Simulation summary

Within scalar-relativistic r²SCAN, an isolated neutral Lu–Ta atom pair (state: lowest found, ratio: interaction energy / unscreened nuclear repulsion energy) (remark: not checked against measurements) is found to have a screening function at an interatomic distance of 0.9 Å of 0.00517 and a screening function at an interatomic distance of 1 Å of 0.00339.